O in place of one Ir atom 4.4 Å below the Al/Ir-terminated IrAl(110) surface, O relaxes off the site | rev-vdW-DF2 (remark: this method missed its lab check on pure metals) | substitution energy (O taken from gaseous H2O minus H2, Ir returned to solid Ir): 2.23 eV
a-SiO$_{2}$ with a surface OH coverage of 4.1 per nm², reaction O-H* + MoO2Cl2 → O-MoO2Cl* + HCl at a full inhibitor layer of (diethylamino)trimethylsilane (bound by SiMe3(NEt2) + H* → SiC3H9* + C4H11N; 2.8 per nm²), 1.45 nm² periodic slab model | ωB97M-V//r2SCAN+rVV10 (remark: not checked against measurements; one patch of a glass that a learned potential made; the slab has a lower form) | transition-state energy (relative to the separated reactants): 0.68 eV | activation barrier (from the adsorbed state): 1.21 eV | reaction energy (from the separated reactants to the adsorbed products): -0.06 eV | reaction energy (from the separated reactants to the separated products): 0.13 eV
β-Si3N4(0001) with 6.0 NH2 and 6.0 NH per nm², reaction N-H* + Ta(NMe2)5 → N-Ta(NMe2)4* + HNMe2 (first ligand exchange), 1.50 nm² cell | transition-state theory on r2SCAN+rVV10 (remark: this method missed its lab check on barriers) | log10 of the rate constant of crossing the barrier in s⁻¹ (from the adsorbed state, 100 °C): -7.1 | log10 of the rate constant of crossing the barrier in s⁻¹ (from the adsorbed state, 200 °C): -2.9 | log10 of the rate constant of crossing the barrier in s⁻¹ (from the adsorbed state, 300 °C): -0.2 | log10 of the rate constant of crossing the barrier in s⁻¹ (from the adsorbed state, 400 °C): 1.6
Ru substituting for one Co atom at a depth of 4.3 Å in Co/Si-terminated CoSi(100) | r2SCAN+rVV10 on rescaled rev-vdW-DF2 geometries (remark: the same calculation in rev-vdW-DF2 missed its lab check on pure metals; the slab may have a lower magnetic state; the clean slab may be magnetic) | substitution energy (Ru taken from solid Ru, Co returned to ferromagnetic solid Co): 0.18 eV
adsorbed SiH$_{2}$I$_{2}$ on the Ru/Si-terminated (110) surface of CsCl-type RuSi | RPBE//rev-vdW-DF2 (remark: the same calculation in rev-vdW-DF2 missed its lab check) | adsorption energy (negative if bound): -0.80 eV | formation energy (against HI(g), SiH4(g) and H2(g)): -2.02 eV
the reaction CH2CCH2* → CH2CCH* + H* on Ir(211) | rev-vdW-DF2 (remark: this method missed its lab check) | activation barrier from the adsorbed reactant: 0.55 eV | energy of the transition state relative to the gas-phase reactant: -2.46 eV
CH$_{2}$N(ads) → HCN(ads) + H(ads) on HfSi(210) (Si termination, b < c < a setting) | harmonic transition-state theory on rev-vdW-DF2 (remark: this method missed its lab check on barriers) | log10 of the forward rate constant in s⁻¹ (200 °C): 2.4 | log10 of the forward rate constant in s⁻¹ (300 °C): 4.4 | log10 of the forward rate constant in s⁻¹ (400 °C): 5.7 | log10 of the backward rate constant in s⁻¹ (300 °C, per site at unit coverages): 8.8
Si•(O₂Si) dangling bond near the Si(110)/SiO$_{2}$ boundary, 1.4 Å into the amorphous SiO2 from interface 1, total charge 0, reaction: Si• + NH3 → Si-NH2 + H | RPBE (remark: one path at one site in one model; the released atom ends up bonded, not free; an end point may not be fully relaxed; more than one step, with one saddle converged; not checked against measurements) | energy of the transition state relative to the neutral dangling bond alone and NH3 in the gas: 1.22 eV